Crystal, Symmetry, measured, Method, Result
hexagonal Pt₃Fe, P-6m2, "Pt3Fe (isoferroplatinum, Pm-3m): density = 18.41 g/cm³ (calculated from X-ray cell)", r²SCAN, crystallographic density D_x 18.10 g/cm3; energy relative to competing phases 131 meV atom⁻¹; atomisation energy per atom 5.59 eV atom⁻¹; density of states at the Fermi energy 0.73 per eV per atom
CaV3O8, Cm, -, r²SCAN, crystallographic density D_x 3.44 g/cm3; energy relative to competing phases 119 meV atom⁻¹; atomisation energy per atom 5.89 eV atom⁻¹